Simulation summary

Ba2ClF3 (P-3m1), element: F, temperature: 800, vacancies: 0 by PET-MAD, by classical dynamics (remark: an upper limit) → log10 of F's ionic conductivity (or its upper limit) at 800 K in the perfect crystal, in dynamics under a universal potential -1.91 S/cm